{"formula": "(0001) trigonal V2TbK2RbO8 surface", "sg": "P-3m1, no. 164", "xc": "r2SCAN", "remark": "may be polar", "surface energy γ [J m-2]": 0.78}
{"formula": "tetragonal Sc2SiS", "sg": "I41/amd, no. 141", "case": "temperature: 300", "xc": "Boltzmann equation in the hybrid HSE06", "remark": "without scattering by electrons; metallic, and in good metals electrons carry most of the heat; the lattice part leaves out scattering by electrons, so may be too high", "average lattice thermal conductivity at 300 K (HSE06) [W/m-K]": 26.56, "lattice thermal conductivity along the least conductive direction at 300 K (BTE, HSE06) [W/m-K]": 19.59, "max/min LTC anisotropy at 300 K (DFT-HSE06 + BTE)": 1.53}
{"formula": "monoclinic KVHP2O8", "sg": "Pc, no. 7", "xc": "Boltzmann equation in r²SCAN+U", "wave-like tunneling fraction of the lattice thermal conductivity at 300 K from the Boltzmann transport equation with r2SCAN+U [%]": 46.00, "mean relative phonon linewidth at 300 K (BTE, r2SCAN+U) [%]": 6.50}
{"formula": "Ag2ZnSiTe4", "sg": "I-4", "xc": "perturbation theory (r²SCAN)", "ε∞ used in AMSET": 9.2}
{"formula": "CaZn2", "sg": "Imma", "xc": "revTPSS", "mean atomic volume [Å³ per atom]": 20.2}
{"formula": "orthorhombic VMnCuO4", "sg": "Cmcm, no. 63", "xc": "r²SCAN+U", "calculated band gap [eV]": 1.83}
{"formula": "GaTaO4", "sg": "I41md", "xc": "r²SCAN+U", "bulk elastic modulus [GPa]": 233}
{"formula": "rhombohedral Ni15O16", "sg": "R-3m, no. 166", "xc": "r2SCAN", "minimum plasma energy over polarizations [eV]": 0.67, "middle principal plasma frequency normalised by the highest": 1, "fraction of incident solar radiation absorbed by a flat surface [%]": 76, "daylight transmittance at a film thickness of 10 nm [%]": 76, "plasmonic quality factor −ε1/ε2 at 633 nm": 0.00, "reflectance at 633 nm [%]": 22}
{"formula": "3C-silicon carbide", "sg": "F-43m, no. 216", "experiment": "refractive index 2.63 (3C (β), at 671 nm, approximate)", "xc": "PBEsol", "refractive index from the PBEsol electronic dielectric constant": 2.65, "energy Eph of the lowest phonon mode linking the valence band maximum and conduction band minimum [meV]": 44.3}
{"formula": "tetragonal SnBeSb2", "sg": "I-42d, no. 122", "xc": "HSE06", "Nv*K* (electrons, HSE06)": 2.4, "HSE06 electron effective mass along the lightest direction [m₀]": 0.22, "effective mass m* of electrons along the axis of largest mass from the HSE06 hybrid functional [m₀]": 0.76, "smallest HSE06-calculated vertical energy difference between the electron band and the next band near the CB edge [eV]": 0.00, "assured electron complexity factor (HSE06)": 2.4, "assured HSE06 electron DOS effective mass [m₀]": 0.52}
{"formula": "(041) orthorhombic Ba2KO surface", "sg": "Cmme, no. 67", "xc": "r²SCAN+rVV10", "surface energy γ [J m-2]": 0.24}
{"formula": "rhombohedral Pt6Co7", "sg": "R-3m, no. 166", "xc": "r2SCAN", "mean atomic volume [Å³ per atom]": 13.1}
{"formula": "tetragonal VNbBa2O6", "sg": "I4/mmm, no. 139", "xc": "r2SCAN", "chroma in the L*a*b* color space": 46, "perceptual lightness L*": 66, "CIELAB red–green component": 1, "CIELAB yellow-blue coordinate b*": 46, "fraction of incident solar radiation absorbed by a flat surface [%]": 77, "daylight transmittance at a film thickness of 10 nm [%]": 54}
{"formula": "rhombohedral GeSbTe3", "sg": "R3m, no. 160", "xc": "rev-vdW-DF2", "magnetization M [μB per atom]": 0.00}
{"formula": "rhombohedral PbSb2Te4", "sg": "R-3m, no. 166", "case": "temperature: 600, carriers: holes, doping: 19", "xc": "r2SCAN", "Fröhlich scattering rate for holes in the pristine material at 600 K [per ps]": 77.0, "valence-band deformation potential [eV]": 4.9, "ε∞ used in AMSET": 31.4}
{"formula": "tetragonal Ta2Ba3O7", "sg": "I4/mmm, no. 139", "xc": "r2SCAN", "remark": "without scattering by electrons; metallic, and in good metals electrons carry most of the heat; the lattice part leaves out scattering by electrons, so may be too high", "lattice thermal conductivity along the a axis at 300 K from the Boltzmann transport equation with r2SCAN [W/m-K]": 9.34, "b-axis κl at T = 300 K obtained by solving the BTE with the r²SCAN functional [W/m-K]": 9.34, "κph ∥ c (300 K, BTE, r2SCAN) [W/m-K]": 3.82, "isotopically pure average lattice thermal conductivity at 300 K (r2SCAN, BTE) [W/m-K]": 7.53, "lattice contribution to the thermal conductivity at 300 K, maximized over direction (Boltzmann equation, r2SCAN functional) [W/m-K]": 9.34}